Computed values

At the r2SCAN+D3(BJ) level, a substitutional chlorine impurity at the bromine site in triclinic AuSe₆Br₂ in #2 (1 of 6 replaced) shows a lattice parameter along the a axis of 4.306 Å, a cell parameter along the b axis of 7.741 Å, a lattice constant c of 8.005 Å, an average nearest-neighbor distance at the doped site of 2.454 Å and a change in average atomic volume of -0.471 %.

According to HISS, orthorhombic Pb₂CdTe₃ (001) in #71 (19.9 Å thick film) has a calculated smallest direct gap of 0.870 eV.

At the PET-OMAD-S (machine-learned potential) level, rhombohedral ZnHfN₂ in #166 shows a formation energy from the elements of -1.0 eV per atom.

At the PET-OMat-S (machine-learned potential) level, orthorhombic Ca₂IrRhZn₄ in #38 shows a mean atomic volume of 19 Å3/atom.

According to PET-OMat-S (machine-learned potential), rhombohedral Sc₂GeS in #166 has a lowest zone-center optical phonon frequency (negative if imaginary) of 175.6 cm⁻¹.

At the r²SCAN level, orthorhombic In₃AsSSe₂ (100) in #31 (6.2 Å thick film) shows a calculated smallest direct gap of 1.443 eV.

According to r²SCAN, a neutral native tin interstitial in monoclinic TiVSn₂S₈ in #12 (cell size N_atoms = 24) has a maximum host-atom displacement Δr_max of 0.175 Å.

At the AM05 level, a (010) film of InSn₅ (~14 Å slab cut parallel to {110} of the tetragonal parent structure, with Pb occupying the outermost Sn sites) shows a density of states N(E) averaged over approximately EF ± 0.2 eV of 0.482 states/eV per atom.

At the r²SCAN level, a (100) film of Fe₁₀Si (approximately 10 Å thick) shows a net spin moment of 2.4 μB per atom.

According to AM05, tetragonal Ba₄Sr₄Ca₅ (100) in #87 (14.8 Å thick film) has a density of states N(E) averaged over approximately EF ± 0.2 eV of 1.486 states/eV per atom.

At the HSE06 level, orthorhombic BaZnSe₂ in #62 shows a calculated smallest direct gap of 2.922 eV.

According to PBEsol, a neutral palladium vacancy defect (next to 1 Ge and 5 Si) in tetragonal Pd₃Ni₃GeSi₅ in #99 (cell size N_atoms = 48) has a density of states N(E) averaged over approximately EF ± 0.4 eV of 0.310 states/eV per atom.

At the LDA level, In substituting for Mg in bridgmanite (MgSiO3) in Pnma (1 in 8) shows a cell spin magnetic moment of 0.905 μB and a largest on-site spin moment of 0.407 μB.

At the LDA level, neutral antisite gallium on the indium sublattice in monoclinic InGa₃P₃Sb in #6 (cell size N_atoms = 32) (remark: doubtful: the k-points may have missed a band edge, or a crossing of bands) shows a calculated energy separation between the highest filled and lowest empty states of 0.060 eV.

At the PBEsol level, Hf substituting for Nb in MgNb2Ir2 in P4/mbm (1 in 12) shows a density of states N(E) averaged over approximately EF ± 0.4 eV of 0.640 states/eV per atom.

At the SevenNet-l3i5 (machine-learned potential) level, tetragonal Cu₂ZrF₈ in #97 (remark: without LO-TO splitting) shows a maximum zone-center phonon frequency (no LO-TO splitting) of 558 cm⁻¹.

At the PBEsol level, a substitutional nitrogen impurity at the oxygen site (site 1 of 3) in monoclinic Ca₂Co₃O₈ in #12 (1 of 16 replaced) shows a density of states N(E) averaged over approximately EF ± 0.4 eV of 0.538 states/eV per atom, a degree of spin polarisation around EF of -53.79 %, a cell spin magnetic moment of 6.804 μB and a largest on-site spin moment of 0.846 μB.

At the r2SCAN+D3(BJ) level, double perovskite MgLa₂ZrO₆ (010) (5.8 Å thick film) shows a surface energy γ of 1.4 J/m2.

At the HSE06 level, monoclinic Ag₂Sn₃Se₈ in #12 shows a calculated energy separation between the highest filled and lowest empty states of 0.000 eV.

At the MACE-MPA-0 (machine-learned potential) level, orthorhombic Ti₂Ni₂GeSi in #26 shows a mean atomic volume of 14 Å3/atom.

At the vdW-DF3-opt2 level, monoclinic RbSnCl₃ (100) in #11 (22.0 Å thick film) shows an ionization energy of 6.0 eV.

According to r²SCAN, the (10-10) surface of Pd2NiTe6 in P-31m (6.0 Å film) has a surface energy γ of 0.6 J/m2.

According to MACE-MPA-0 (machine-learned potential), monoclinic V₃Co₇ in #12 has a Voigt–Reuss–Hill shear modulus of 100.6 GPa, a Young's modulus E in the Hill approximation of 260.4 GPa, a Voigt-Reuss-Hill Poisson ratio ν_VRH of 0.295, an isotropic aggregate VP of 6.402 km/s, a transverse sound velocity vt of the polycrystalline aggregate of 3.453 km/s and an elastic Debye temperature θD of 513.9 K.

According to MN15-L, PdAl5 in I4/mcm has a density of states N(E) averaged over approximately EF ± 0.4 eV of 0.254 states/eV per atom.